Relaxed structures from a DFT study of interstitial H in amorphous Sn-Zn oxide (Sn:Zn = 1:1)

They can include metastable forms and reference structures, such as a clean host or a free molecule. Learned potentials proposed many of the starting structures, and made any amorphous part.

A periodic cell (HO93Sn31Zn31, charge +1), relaxed in r2SCAN:
156
Lattice="12.4206 0 0 0 12.4206 0 0 0 12.4206" pbc="T T T"
O 3.273 2.071 0.083
Zn 6.486 11.107 0.131
Zn 11.398 6.876 0.249
O 1.191 4.175 0.333
Sn 2.73 5.561 0.291
O 11.139 11.511 0.316
O 4.708 6.231 0.433
Zn 8.572 8.563 0.402
Zn 12.307 9.96 0.361
O 8.458 10.654 0.395
O 3.01 9.145 0.628
Zn 2.832 11.216 0.614
O 11.23 2.284 1.123
Sn 12.268 0.522 1.242
O 11.334 5.228 1.32
Sn 5.503 4.601 1.364
O 8.191 5.261 1.424
O 8.364 1.078 1.603
O 9.871 7.541 1.641
Zn 9.337 2.674 1.689
O 6.896 8.209 1.66
O 1.174 11.442 1.66
O 1.91 6.665 1.77
Zn 6.46 1.192 1.865
Sn 0.056 3.701 1.906
O 3.375 4.314 1.914
O 6.426 11.463 2.04
O 3.7 0.183 2.126
O 1.191 1.959 2.123
Sn 3.233 2.146 2.177
O 5.282 2.7 2.16
O 11.866 9.357 2.165
Zn 8.607 11.647 2.236
Sn 2.811 8.38 2.439
Sn 9.831 5.63 2.537
Zn 7.044 6.692 2.925
O 11.511 12.372 3.072
O 9.85 3.684 3.225
O 5.883 5.194 3.172
Zn 6.951 9.404 3.191
Sn 10.537 8.478 3.35
Zn 2.696 5.528 3.403
O 8.96 9.793 3.369
O 3.828 9.987 3.353
Sn 0.288 10.739 3.362
Sn 4.951 11.671 3.407
O 0.628 4.394 3.632
O 3.824 7.152 3.596
O 11.302 6.675 3.784
O 1.517 9.08 3.879
O 5.62 1.032 4.112
Zn 5.633 3.498 4.143
O 8.567 5.956 4.082
O 2.806 2.248 4.337
O 8.765 12.252 4.315
O 6.323 10.692 4.518
O 7.363 2.875 4.612
O 6.777 7.884 4.579
Zn 10.497 0.611 4.657
H 11.111 3.797 4.702
O 11.305 9.874 4.689
O 1.406 11.654 4.753
Zn 1.135 1.157 4.877
Sn 8.766 4.155 5.024
Zn 7.362 0.967 5.098
Zn 4.901 7.583 5.056
Sn 0.081 5.663 5.184
Sn 2.799 10.144 5.2
O 11.756 1.851 5.281
O 2.122 5.552 5.285
Sn 9.21 10.444 5.343
O 10.817 4.457 5.373
Zn 4.237 1.336 5.457
O 4.07 11.731 5.51
O 4.415 4.038 5.588
O 9.493 8.268 5.621
Sn 2.39 3.673 6.111
Zn 12.332 9.132 6.145
O 4.406 9.186 6.159
Sn 7.738 7.335 6.266
O 10.326 11.792 6.357
O 12.215 7.154 6.5
Sn 5.784 10.787 6.471
O 9.252 2.803 6.565
O 7.707 10.01 6.577
O 1.727 1.782 6.74
O 0.444 4.092 6.681
O 8.325 5.381 6.668
O 5.724 6.734 6.719
O 1.689 9.481 6.69
O 6.635 0.231 6.838
Sn 11.298 2.773 7.022
Sn 5.034 4.932 7.326
O 4.294 1.594 7.367
Zn 10.376 7.796 7.4
O 6.438 3.536 7.567
O 11.241 9.581 7.746
O 3.186 4.209 7.898
O 3.016 6.984 7.976
Zn 1.106 7.356 7.952
Zn 4.421 8.268 8.014
Sn 11.37 11.564 8.053
Sn 2.642 0.723 8.156
Sn 8.399 3.884 8.176
O 8.322 7.907 8.166
O 11.013 1.178 8.301
Sn 6.07 1.542 8.346
O 5.827 9.811 8.357
O 3.534 11.376 8.414
O 10.463 4.069 8.472
Zn 7.901 9.813 8.546
Zn 2.013 10.127 8.494
O 0.942 11.943 8.462
O 7.934 2.052 8.99
Zn 9.221 0.716 9.123
O 10.753 7.021 9.133
O 0.866 5.726 9.162
O 4.955 5.63 9.261
Sn 2.884 5.598 9.43
O 0.952 8.742 9.382
O 8.783 11.243 9.405
O 5.679 0.046 9.698
O 7.871 4.878 9.828
Sn 11.495 5.204 9.784
O 3.548 9.11 9.847
O 5.266 2.579 9.943
O 2.62 1.444 10.012
Zn 8.93 7.405 10.026
Zn 11.505 8.816 9.977
Sn 4.836 10.63 10
O 11.407 11.117 10.023
Zn 5.885 4.36 10.319
O 12.224 3.393 10.515
Zn 0.661 12.031 10.545
O 2.984 4.28 10.972
O 9.615 0.764 11.088
O 2.567 6.794 11.134
O 9.814 9.03 11.07
Sn 4.599 1.175 11.196
Sn 2.008 8.704 11.172
Sn 1.645 2.747 11.301
O 10.308 5.749 11.344
Sn 9.738 11.106 11.268
Zn 10.845 2.32 11.43
O 5.979 9.646 11.4
O 1.438 10.599 11.542
O 7.765 7.056 11.59
O 4.03 11.705 11.59
O 0.489 1.113 11.778
Sn 8.38 5.059 11.841
Zn 8.023 1.543 11.932
O 0.086 8.201 11.904
O 9.123 3.185 12.096
O 6.482 4.132 12.133
O 6.28 0.821 12.284
Zn 5.946 7.844 12.313

A periodic cell (HO93Sn31Zn31, charge +1), relaxed in HSE06:
156
Lattice="12.4206 0 0 0 12.4206 0 0 0 12.4206" pbc="T T T"
O 3.279 2.078 0.079
Zn 6.5 11.112 0.124
Zn 11.4 6.867 0.238
O 1.192 4.177 0.334
Sn 2.712 5.572 0.283
O 11.164 11.524 0.285
O 4.68 6.223 0.425
Zn 8.589 8.563 0.408
Zn 12.318 9.962 0.351
O 8.472 10.669 0.398
O 2.986 9.14 0.632
Zn 2.828 11.21 0.601
O 11.239 2.282 1.14
Sn 12.274 0.524 1.238
Sn 5.45 4.595 1.35
O 11.356 5.23 1.337
O 8.254 5.282 1.425
O 8.34 1.107 1.619
O 9.9 7.543 1.645
Zn 9.338 2.691 1.698
O 6.911 8.2 1.657
O 1.178 11.459 1.657
O 1.923 6.671 1.77
Zn 6.427 1.194 1.856
Sn 0.067 3.697 1.899
O 3.358 4.313 1.9
O 6.421 11.47 2.037
O 3.715 0.192 2.133
O 1.198 1.966 2.108
Sn 3.228 2.14 2.176
O 5.255 2.709 2.159
O 11.886 9.374 2.157
Zn 8.565 11.668 2.252
Sn 2.813 8.386 2.438
Sn 9.866 5.633 2.555
Zn 7.08 6.665 2.907
O 5.887 5.19 3.131
O 11.526 12.364 3.061
O 9.85 3.692 3.241
Zn 6.966 9.366 3.214
Sn 10.569 8.488 3.325
O 3.823 10 3.345
Zn 2.698 5.542 3.394
O 8.973 9.755 3.395
Sn 0.303 10.744 3.352
Sn 4.957 11.667 3.405
O 0.586 4.387 3.628
O 3.816 7.171 3.601
O 11.3 6.69 3.803
O 1.53 9.094 3.863
O 5.623 1.02 4.107
Zn 5.639 3.519 4.139
O 8.587 5.946 4.081
O 2.809 2.255 4.328
O 8.766 12.221 4.322
O 6.306 10.669 4.508
O 7.359 2.89 4.637
O 6.794 7.851 4.598
Zn 10.513 0.569 4.659
H 11.092 3.815 4.68
O 11.319 9.855 4.672
O 1.416 11.652 4.735
Zn 1.144 1.156 4.888
Sn 8.767 4.161 5.025
Zn 7.363 0.964 5.094
Zn 4.912 7.582 5.061
Sn 0.078 5.642 5.189
Sn 2.808 10.151 5.186
O 11.754 1.821 5.304
O 2.107 5.519 5.266
Sn 9.213 10.412 5.349
O 10.816 4.457 5.37
Zn 4.237 1.329 5.461
O 4.078 11.722 5.505
O 4.416 4.03 5.603
O 9.476 8.27 5.672
Sn 2.394 3.669 6.111
Zn 12.349 9.11 6.13
O 4.406 9.193 6.149
Sn 7.736 7.318 6.29
O 10.339 11.745 6.348
O 12.232 7.136 6.493
Sn 5.784 10.791 6.456
O 9.255 2.824 6.56
O 7.702 10.044 6.577
O 1.768 1.781 6.734
O 0.439 4.065 6.666
O 8.324 5.376 6.671
O 5.726 6.709 6.723
O 1.7 9.508 6.67
O 6.606 0.235 6.832
Sn 11.284 2.768 7.01
Sn 5.028 4.924 7.336
O 4.297 1.59 7.38
Zn 10.382 7.81 7.412
O 6.432 3.546 7.594
O 11.279 9.586 7.742
O 3.175 4.227 7.886
O 3.008 6.983 7.997
Zn 1.094 7.337 7.971
Zn 4.392 8.292 8.012
Sn 11.387 11.565 8.036
Sn 2.645 0.739 8.174
Sn 8.396 3.875 8.173
O 8.291 7.916 8.177
O 10.994 1.164 8.264
Sn 6.064 1.539 8.35
O 5.799 9.844 8.343
O 3.505 11.393 8.441
O 10.463 4.056 8.469
Zn 7.868 9.829 8.546
Zn 1.988 10.144 8.483
O 0.933 11.97 8.462
O 7.933 2.038 8.947
Zn 9.217 0.703 9.134
O 10.75 7.01 9.135
O 0.861 5.709 9.176
O 4.941 5.605 9.263
Sn 2.881 5.594 9.433
O 0.955 8.744 9.381
O 8.751 11.239 9.444
O 5.659 0.053 9.694
O 7.894 4.849 9.841
Sn 11.49 5.187 9.776
O 3.544 9.122 9.852
O 2.621 1.479 10.009
O 5.282 2.57 9.958
Zn 8.93 7.408 10.022
Zn 11.508 8.81 9.981
Sn 4.818 10.645 9.997
O 11.383 11.135 9.998
Zn 5.91 4.352 10.319
O 12.225 3.395 10.527
Zn 0.63 12.03 10.556
O 2.959 4.292 10.975
O 9.613 0.764 11.096
O 2.556 6.798 11.129
O 9.823 9.04 11.079
Sn 4.596 1.179 11.195
Sn 2.006 8.704 11.161
Sn 1.645 2.752 11.307
O 10.325 5.724 11.339
Sn 9.738 11.109 11.267
Zn 10.839 2.329 11.448
O 5.959 9.663 11.393
O 1.436 10.591 11.527
O 7.78 7.048 11.589
O 4.015 11.721 11.574
O 0.504 1.122 11.789
Sn 8.394 5.063 11.854
O 0.095 8.198 11.896
Zn 8.031 1.535 11.96
O 9.119 3.191 12.11
O 6.49 4.174 12.157
O 6.27 0.824 12.277
Zn 5.961 7.847 12.308

A periodic cell (HO93Sn31Zn31, charge +1), relaxed in r2SCAN:
156
Lattice="12.4206 0 0 0 12.4206 0 0 0 12.4206" pbc="T T T"
O 3.268 2.046 0.09
Zn 6.478 11.096 0.136
Sn 2.808 5.492 0.345
Zn 11.46 6.819 0.251
Zn 8.573 8.564 0.343
Zn 12.296 9.96 0.337
O 1.235 4.127 0.422
O 4.82 6.113 0.446
O 8.454 10.658 0.363
O 11.107 11.512 0.361
Zn 2.814 11.155 0.617
O 3.015 9.117 0.67
O 11.267 2.298 1.171
Sn 12.274 0.524 1.269
Sn 5.827 4.55 1.296
O 11.331 5.203 1.33
O 8.007 5.179 1.367
O 8.402 1.036 1.58
O 9.805 7.497 1.594
O 1.941 6.676 1.684
O 6.859 8.207 1.658
O 1.153 11.413 1.659
Zn 6.495 1.115 1.841
Zn 9.394 2.6 1.762
Sn 0.081 3.717 2.026
O 3.425 4.253 1.971
O 5.396 2.69 2.104
O 11.819 9.313 2.133
O 6.381 11.441 2.054
O 3.681 0.2 2.17
O 1.2 1.931 2.193
Sn 3.244 2.168 2.166
Zn 8.757 11.629 2.19
Sn 9.745 5.603 2.459
Sn 2.737 8.312 2.474
Zn 6.986 6.755 2.98
Zn 6.926 9.496 3.117
O 11.441 12.327 3.056
O 9.892 3.725 3.218
O 5.788 5.209 3.169
Sn 10.486 8.434 3.323
O 8.94 9.793 3.317
Sn 0.229 10.703 3.342
O 3.832 9.915 3.393
Sn 4.91 11.678 3.438
Zn 3.81 5.309 3.565
O 11.205 6.62 3.736
O 0.593 4.301 3.804
O 3.591 7.162 3.923
O 1.465 9.077 3.869
O 8.495 5.94 4
Zn 5.683 3.313 4.115
O 5.574 1.083 4.17
O 8.735 12.232 4.303
O 2.801 2.292 4.368
O 7.459 2.868 4.491
O 6.285 10.713 4.537
O 6.751 7.94 4.576
Zn 10.468 0.571 4.689
O 11.263 9.829 4.662
O 1.363 11.648 4.711
Zn 1.069 1.146 4.868
Sn 8.833 4.171 5.011
H 2.44 6.393 5.036
Zn 7.377 0.99 5.112
Zn 4.916 7.792 5.112
Sn 12.259 5.575 5.197
Sn 2.737 10.154 5.199
O 11.707 1.816 5.279
Sn 9.171 10.419 5.31
O 4.316 4.293 5.36
Zn 4.132 1.292 5.487
O 1.912 5.724 5.522
O 4.02 11.732 5.487
O 9.449 8.254 5.585
O 10.622 4.613 5.762
Sn 2.308 3.66 6.044
Zn 12.258 9.147 6.168
Sn 7.7 7.371 6.285
O 4.348 9.266 6.252
O 10.309 11.718 6.335
O 12.134 7.162 6.482
O 7.666 9.977 6.548
Sn 5.762 10.814 6.5
O 9.106 2.743 6.576
O 8.106 5.375 6.617
O 1.722 1.745 6.699
O 0.431 4.062 6.673
O 1.636 9.459 6.675
O 6.617 0.245 6.843
O 5.676 6.841 6.761
Sn 11.181 2.847 6.921
Sn 4.987 5.007 7.257
O 4.233 1.549 7.378
Zn 10.368 7.753 7.388
O 6.316 3.53 7.502
O 3.187 4.2 7.791
O 11.209 9.554 7.807
Zn 1.089 7.307 7.881
O 3.004 6.95 7.96
Sn 8.313 3.9 8.117
Zn 4.384 8.273 8.08
Sn 11.203 11.551 8.132
Sn 2.557 0.697 8.165
O 10.951 1.193 8.241
O 8.331 7.937 8.16
Sn 6 1.544 8.344
O 5.864 9.862 8.386
O 0.86 11.929 8.449
O 10.377 3.998 8.526
Zn 7.944 9.871 8.51
Zn 1.911 10.13 8.485
O 3.461 11.346 8.46
O 7.826 2.11 9.035
Zn 9.21 0.872 9.112
O 0.844 5.696 9.139
O 10.725 6.987 9.142
O 4.912 5.613 9.227
O 9.017 11.298 9.21
Sn 2.851 5.564 9.423
O 0.98 8.678 9.375
O 5.655 0.033 9.7
O 7.829 4.925 9.756
Sn 11.466 5.166 9.758
O 5.156 2.562 9.918
Zn 11.509 8.795 9.946
O 3.593 9.044 9.877
O 2.547 1.386 10.038
Zn 8.908 7.413 10.001
Sn 4.815 10.614 10.015
O 11.47 11.076 10.097
Zn 5.84 4.33 10.244
Zn 0.72 12.027 10.541
O 12.224 3.397 10.55
O 2.963 4.239 10.961
O 9.761 9.053 11.014
O 9.597 0.768 11.074
Sn 4.585 1.151 11.203
O 2.611 6.736 11.161
Sn 2.018 8.641 11.181
Sn 9.767 11.127 11.249
Sn 1.621 2.734 11.333
O 10.312 5.71 11.352
O 5.99 9.632 11.403
Zn 10.864 2.318 11.474
O 1.46 10.554 11.537
O 7.77 7.022 11.579
O 4.039 11.682 11.627
Sn 8.394 5.018 11.743
O 0.467 1.095 11.801
Zn 8.014 1.579 11.925
O 0.062 8.189 11.88
O 6.546 3.982 11.982
O 9.16 3.179 12.124
O 6.291 0.799 12.264
Zn 5.953 7.826 12.302

A periodic cell (HO93Sn31Zn31, charge +1), relaxed in HSE06:
156
Lattice="12.4206 0 0 0 12.4206 0 0 0 12.4206" pbc="T T T"
O 3.259 2.062 0.09
Zn 6.475 11.119 0.108
Sn 2.678 5.554 0.244
Zn 11.398 6.867 0.215
Zn 12.297 9.958 0.326
O 11.151 11.522 0.27
O 1.185 4.134 0.381
O 4.639 6.225 0.403
Zn 8.572 8.568 0.392
O 8.451 10.679 0.39
O 2.996 9.132 0.595
Zn 2.801 11.201 0.577
Sn 12.252 0.523 1.244
O 11.244 2.29 1.151
O 11.398 5.249 1.337
Sn 5.409 4.606 1.351
O 8.25 5.254 1.421
O 8.336 1.134 1.622
O 9.892 7.54 1.614
O 6.9 8.184 1.647
O 1.167 11.46 1.64
Zn 9.345 2.709 1.743
O 1.903 6.701 1.698
Zn 6.423 1.218 1.857
O 3.339 4.317 1.889
Sn 0.044 3.705 1.98
O 6.412 11.493 2.021
O 11.878 9.357 2.131
O 3.69 0.206 2.172
O 1.176 1.977 2.187
Sn 3.215 2.153 2.179
O 5.239 2.719 2.173
Zn 8.54 11.682 2.244
Sn 2.812 8.386 2.403
Sn 9.872 5.635 2.522
Zn 7.11 6.638 2.889
O 11.5 12.332 3.044
O 5.849 5.226 3.121
O 10.028 3.726 3.237
Zn 6.96 9.339 3.205
Zn 2.568 5.567 3.336
Sn 10.562 8.472 3.302
O 3.843 9.977 3.314
Sn 0.29 10.726 3.33
O 8.961 9.727 3.383
Sn 4.963 11.667 3.398
O 0.765 4.548 3.63
O 3.707 7.146 3.643
O 11.275 6.669 3.789
O 1.531 9.094 3.821
O 5.639 1.021 4.115
Zn 5.701 3.555 4.146
O 8.599 5.922 4.053
O 8.747 12.204 4.305
O 2.793 2.263 4.388
O 7.453 2.914 4.511
O 6.3 10.641 4.489
Zn 10.494 0.547 4.646
O 6.79 7.819 4.593
O 11.315 9.825 4.651
O 1.416 11.63 4.705
Zn 1.113 1.11 4.911
Sn 8.884 4.154 5.02
Zn 4.917 7.575 5.012
Zn 7.392 1.012 5.095
Sn 12.324 5.548 5.227
Sn 2.804 10.133 5.153
O 11.742 1.782 5.284
Sn 9.194 10.389 5.33
O 2.087 5.62 5.414
Zn 4.264 1.288 5.47
O 4.078 11.7 5.484
O 4.405 4.067 5.574
O 10.696 4.58 5.739
O 9.453 8.25 5.675
Sn 2.425 3.548 6.114
H 2.441 6.212 6.113
Zn 12.336 9.095 6.119
O 4.393 9.174 6.123
Sn 7.714 7.291 6.299
O 10.333 11.708 6.317
Sn 5.783 10.777 6.442
O 12.223 7.126 6.473
O 9.157 2.746 6.567
O 0.501 3.998 6.575
O 1.692 9.497 6.636
O 7.693 10.04 6.57
O 8.173 5.333 6.658
O 5.668 6.735 6.74
O 6.583 0.238 6.812
O 1.747 1.702 6.753
Sn 11.209 2.824 6.904
Sn 5.038 4.913 7.325
O 4.269 1.567 7.385
Zn 10.37 7.795 7.399
O 6.388 3.499 7.587
O 11.276 9.578 7.743
O 3.181 4.181 7.867
O 2.92 6.907 7.853
Zn 0.982 7.315 8.019
Zn 4.344 8.24 7.963
Sn 11.362 11.574 8.02
Sn 2.626 0.701 8.198
O 10.97 1.166 8.205
Sn 8.355 3.85 8.162
O 8.277 7.909 8.178
O 5.788 9.838 8.323
Sn 6.042 1.514 8.358
Zn 1.952 10.126 8.448
O 3.481 11.355 8.449
O 10.414 3.993 8.505
Zn 7.858 9.832 8.539
O 0.912 11.94 8.471
O 7.893 2.028 8.984
Zn 9.23 0.733 9.117
O 0.816 5.647 9.135
O 10.746 6.995 9.126
O 4.888 5.606 9.247
Sn 2.833 5.556 9.384
O 0.941 8.732 9.369
O 8.735 11.255 9.429
O 5.624 0.032 9.693
O 7.843 4.833 9.831
Sn 11.441 5.154 9.774
O 3.551 9.053 9.813
O 2.599 1.452 10.028
O 5.244 2.557 9.958
Zn 8.919 7.408 10.019
Zn 11.481 8.837 9.96
Sn 4.8 10.609 9.979
O 11.359 11.124 9.988
Zn 5.866 4.343 10.314
O 12.203 3.391 10.557
Zn 0.601 12.019 10.555
O 2.912 4.273 10.951
O 9.602 0.772 11.091
O 2.509 6.767 11.072
Sn 2 8.687 11.142
O 9.795 9.043 11.067
Sn 4.573 1.161 11.198
Sn 1.615 2.735 11.327
O 10.294 5.72 11.337
Sn 9.713 11.119 11.255
O 5.949 9.652 11.383
Zn 10.811 2.342 11.469
O 1.431 10.574 11.502
O 7.758 7.041 11.582
O 4.016 11.693 11.579
O 0.499 1.099 11.805
Sn 8.357 5.053 11.843
O 0.082 8.2 11.867
Zn 8.02 1.543 11.961
O 9.1 3.196 12.125
O 6.45 4.184 12.156
O 6.255 0.83 12.275
Zn 5.944 7.84 12.294

A periodic cell (HO93Sn31Zn31, charge -1), relaxed in r2SCAN:
156
Lattice="12.4206 0 0 0 12.4206 0 0 0 12.4206" pbc="T T T"
O 3.226 1.99 0.111
Zn 6.507 11.073 0.087
Zn 11.443 6.899 0.158
Zn 12.374 10.004 0.345
O 8.497 10.647 0.325
O 11.131 11.493 0.328
O 1.166 4.043 0.447
Sn 2.623 5.521 0.379
Zn 8.577 8.558 0.361
O 4.62 6.238 0.486
O 2.99 9.135 0.65
Zn 2.857 11.207 0.652
O 11.171 2.276 1.08
Sn 12.219 0.527 1.248
O 11.499 5.315 1.273
Sn 5.385 4.59 1.402
O 8.442 4.925 1.396
O 8.417 1.13 1.601
O 9.905 7.555 1.569
O 6.938 8.041 1.639
O 1.15 11.443 1.627
Zn 9.263 2.848 1.692
O 1.833 6.687 1.809
Zn 6.561 1.353 1.999
Sn 12.354 3.652 2.037
O 3.317 4.325 1.975
O 6.502 11.059 2.001
O 3.723 0.105 2.099
O 5.208 2.7 2.089
O 11.915 9.348 2.137
O 1.123 1.897 2.232
Sn 3.21 2.093 2.207
Zn 8.568 11.652 2.212
Sn 9.968 5.665 2.461
Sn 2.801 8.347 2.461
Zn 7.082 6.626 2.986
Zn 6.968 9.323 3.116
O 11.467 12.326 3.055
O 10.262 3.746 3.171
O 5.918 5.141 3.189
Sn 10.576 8.477 3.301
O 8.971 9.731 3.336
Sn 5.049 11.565 3.302
O 3.86 9.932 3.352
Sn 0.299 10.748 3.353
Zn 2.56 5.508 3.516
O 0.711 4.434 3.656
O 3.76 7.107 3.663
O 5.896 0.852 3.801
O 11.335 6.691 3.769
O 1.534 9.125 3.879
O 8.664 5.942 3.958
O 7.634 2.919 4.218
O 2.925 2.219 4.277
O 8.772 12.219 4.273
Zn 5.74 3.621 4.374
O 6.344 10.578 4.513
O 6.753 7.802 4.594
Zn 10.512 0.575 4.665
O 11.313 9.854 4.664
O 1.43 11.709 4.709
Zn 1.185 1.246 4.83
Sn 8.945 4.183 4.955
Zn 7.427 1.082 5.053
Zn 4.867 7.615 5.088
Sn 12.362 5.575 5.241
Sn 2.821 10.225 5.176
O 11.759 1.813 5.296
Sn 9.187 10.416 5.293
Zn 4.417 1.405 5.359
O 1.963 5.63 5.428
O 4.149 11.803 5.423
H 5.656 2.472 5.567
O 9.478 8.252 5.638
O 4.283 4.47 5.657
O 10.702 4.629 5.754
Zn 12.333 9.148 6.144
O 4.385 9.252 6.178
Sn 2.376 3.786 6.266
Sn 7.704 7.397 6.327
O 10.315 11.729 6.319
Sn 5.815 10.828 6.433
O 9.108 2.781 6.537
O 12.208 7.183 6.5
O 8.133 5.382 6.572
O 1.699 9.521 6.645
O 7.706 9.961 6.555
O 1.802 1.832 6.674
O 6.669 0.265 6.808
O 0.421 4.061 6.813
Sn 11.193 2.841 6.937
O 5.698 6.931 6.886
O 4.266 1.517 7.398
Sn 4.949 5.119 7.444
Zn 10.409 7.768 7.369
O 6.294 3.64 7.678
O 11.268 9.564 7.783
Zn 1.164 7.307 7.87
O 3.069 6.892 7.97
Zn 4.412 8.298 8.025
Sn 2.588 0.736 8.149
Sn 8.298 3.937 8.118
O 3.186 4.157 8.074
Sn 11.208 11.557 8.11
O 10.936 1.196 8.246
O 8.324 7.933 8.209
O 5.87 9.905 8.344
Sn 6.009 1.56 8.354
Zn 1.901 10.185 8.449
O 0.867 11.984 8.392
O 10.352 4.01 8.519
Zn 7.941 9.859 8.518
O 3.455 11.364 8.501
O 7.851 2.102 8.966
Zn 9.189 0.84 9.112
O 10.743 6.989 9.109
O 0.849 5.748 9.179
O 9.062 11.267 9.173
O 1.029 8.707 9.333
O 4.909 5.686 9.416
Sn 2.841 5.596 9.536
O 5.715 0.039 9.733
Sn 11.468 5.163 9.737
O 7.816 4.92 9.803
Zn 11.544 8.799 9.901
O 3.647 9.013 9.869
O 2.531 1.387 10.039
O 5.225 2.552 10.025
Zn 8.932 7.377 10.02
Sn 4.84 10.616 9.991
O 11.514 11.074 10.067
Zn 5.862 4.335 10.355
O 12.23 3.388 10.501
Zn 0.752 12.069 10.501
O 9.796 9.025 10.98
O 9.594 0.703 11.057
O 2.938 4.267 11.064
Sn 2.043 8.713 11.148
O 2.474 6.771 11.211
Sn 9.809 11.084 11.228
Sn 4.628 1.132 11.275
Sn 1.613 2.72 11.345
O 10.316 5.723 11.32
Zn 10.843 2.306 11.409
O 6.021 9.596 11.361
O 1.518 10.62 11.503
O 7.794 7.012 11.615
O 4.081 11.654 11.618
O 0.438 1.097 11.783
Sn 8.389 5.008 11.799
O 0.078 8.271 11.83
O 9.095 3.118 11.911
Zn 8.04 1.47 11.985
O 6.462 4.21 12.188
Zn 5.948 7.782 12.306
O 6.292 0.762 12.395

A periodic cell (HO93Sn31Zn31, charge -1), relaxed in HSE06:
156
Lattice="12.4206 0 0 0 12.4206 0 0 0 12.4206" pbc="T T T"
O 3.181 1.918 0.026
Zn 6.576 11.016 0.088
Zn 11.459 6.889 0.155
Zn 12.396 10.022 0.331
O 8.549 10.623 0.302
O 11.144 11.506 0.326
O 1.169 4.056 0.44
Sn 2.637 5.513 0.393
Zn 8.597 8.552 0.379
O 4.622 6.204 0.496
Zn 2.858 11.195 0.64
O 2.966 9.13 0.661
O 11.169 2.294 1.15
Sn 12.212 0.538 1.267
O 11.495 5.316 1.305
Sn 5.379 4.551 1.38
O 8.454 4.975 1.387
O 8.441 1.141 1.635
O 9.928 7.562 1.577
O 1.149 11.466 1.627
Zn 9.277 2.874 1.702
O 6.935 8.015 1.652
O 5.182 2.616 1.809
O 1.863 6.671 1.823
O 3.77 0.059 2.029
Zn 6.587 1.353 2.016
Sn 12.386 3.663 2.021
O 3.324 4.291 1.962
O 6.537 11.038 2.01
Sn 3.223 2.039 2.132
O 11.931 9.367 2.128
O 1.133 1.904 2.201
Zn 8.569 11.653 2.233
Sn 9.963 5.677 2.479
Sn 2.812 8.339 2.465
Zn 7.052 6.583 3.002
Zn 6.979 9.298 3.132
O 11.485 12.322 3.067
O 10.203 3.773 3.211
O 5.902 5.064 3.173
Sn 10.604 8.496 3.278
Sn 0.317 10.752 3.345
Sn 5.065 11.555 3.283
O 8.986 9.711 3.356
O 3.876 9.927 3.352
Zn 2.557 5.49 3.519
O 0.68 4.438 3.659
O 3.75 7.105 3.681
O 5.879 0.856 3.773
O 11.311 6.71 3.786
O 1.552 9.138 3.85
O 8.652 5.941 3.967
O 2.974 2.134 4.145
O 7.592 2.94 4.286
O 8.772 12.205 4.293
Zn 5.725 3.669 4.502
O 6.331 10.575 4.508
O 6.75 7.777 4.619
Zn 10.534 0.55 4.688
O 11.33 9.839 4.651
O 1.445 11.704 4.693
Zn 1.206 1.278 4.766
Sn 8.943 4.187 4.954
Zn 7.399 1.073 5.052
Zn 4.864 7.627 5.106
Sn 12.334 5.579 5.238
Sn 2.829 10.225 5.159
O 11.766 1.815 5.316
Sn 9.183 10.401 5.299
Zn 4.358 1.4 5.354
O 1.922 5.611 5.436
O 4.151 11.791 5.423
H 5.613 2.443 5.617
O 4.237 4.485 5.743
O 9.451 8.266 5.677
O 10.698 4.628 5.755
Zn 12.343 9.15 6.144
O 4.389 9.262 6.178
Sn 7.7 7.377 6.347
O 10.327 11.69 6.311
Sn 2.333 3.857 6.385
Sn 5.81 10.836 6.422
O 9.106 2.802 6.542
O 12.211 7.178 6.496
O 1.878 1.884 6.58
O 8.128 5.376 6.582
O 1.73 9.472 6.611
O 7.698 10.008 6.553
O 6.626 0.272 6.809
Sn 11.17 2.844 6.936
O 0.382 4.071 6.875
O 5.702 6.923 6.912
O 4.239 1.502 7.439
Zn 10.414 7.789 7.37
Sn 4.927 5.146 7.508
O 6.263 3.664 7.738
O 11.295 9.574 7.798
Zn 1.178 7.291 7.865
O 3.093 6.862 7.984
Zn 4.406 8.315 8.03
Sn 2.533 0.731 8.092
Sn 8.284 3.928 8.119
Sn 11.234 11.576 8.086
O 10.916 1.202 8.211
O 3.171 4.165 8.156
O 8.296 7.951 8.212
O 0.854 11.951 8.156
O 5.848 9.943 8.334
Sn 5.977 1.545 8.369
Zn 1.865 10.197 8.406
O 10.335 4.014 8.517
Zn 7.928 9.888 8.508
O 3.407 11.389 8.545
O 7.825 2.087 8.936
Zn 9.185 0.838 9.11
O 10.739 6.979 9.094
O 0.85 5.767 9.212
O 9.086 11.265 9.182
O 1.052 8.703 9.327
O 4.899 5.68 9.468
Sn 2.836 5.619 9.584
O 5.734 0.033 9.748
Sn 11.46 5.165 9.716
O 7.831 4.887 9.816
O 2.179 1.349 9.933
Zn 11.572 8.793 9.872
O 3.653 9.016 9.876
Zn 8.954 7.411 10.013
Sn 4.82 10.632 9.982
O 11.57 11.197 10.04
O 5.173 2.515 10.059
Zn 5.88 4.3 10.351
O 12.211 3.428 10.513
Zn 0.819 12.163 10.508
O 9.869 9.059 10.938
O 9.611 0.706 11.051
O 2.914 4.268 11.079
Sn 2.046 8.724 11.142
O 2.491 6.784 11.241
Sn 9.865 11.098 11.203
Sn 1.579 2.734 11.321
O 10.336 5.721 11.312
Sn 4.731 1.103 11.356
Zn 10.863 2.307 11.44
O 5.994 9.598 11.354
O 1.52 10.63 11.479
O 7.833 7.032 11.61
O 4.052 11.676 11.576
O 0.372 1.161 11.831
Sn 8.413 5.021 11.799
O 0.107 8.271 11.836
Zn 8.107 1.453 12.029
O 9.114 3.132 11.951
O 6.494 4.252 12.183
Zn 5.97 7.771 12.304
O 6.373 0.687 12.397
